Calculated properties

Compound	Symmetry	Theory	Remark	Result
Bi4Mg3ZnZr4	I4mm	DFT (r2SCAN)	-	density of states N(E) averaged over approximately EF ± 0.4 eV 0.426 states/eV per atom
magnesium tin nitride	I4_1/amd	PET-OMat-S (machine-learned potential)	-	lowest zone-center optical phonon frequency (negative if imaginary) 149.3 cm⁻¹
Cd4S3Se	Cm	DFT (r2SCAN)	-	enthalpy of formation -0.81 eV atom⁻¹
IrPt	P4/nmm	WC	-	density of states N(E) averaged over approximately EF ± 0.2 eV 1.145 states/eV per atom; mean magnitude of the group velocity on the Fermi surface 4.439 10⁵ m/s
As4GeMg2Si	I-4	SevenNet-l3i5 (machine-learned potential)	-	bulk modulus 58 GPa
Au2F8Mg	C2/m	r2SCAN+D3(BJ)	-	unit cell dimension a 8.865 Å; length of lattice vector b 6.447 Å; c 5.371 Å; density 6.318 g/cc; avg. NN distance rNN 1.934 Å; lattice parameter β (conventional cell) 102.4 degrees
KO2Tl	R3m	DFT (r2SCAN)	without LO-TO splitting	highest-frequency Γ mode without LO–TO splitting 431 cm⁻¹
B2GaInP3Sb	Cm	MACE-MPA-0 (machine-learned potential)	doubtful: it relaxed to a cell whose proportions differ from the given one's by over 8%	enthalpy of formation 0.01 eV atom⁻¹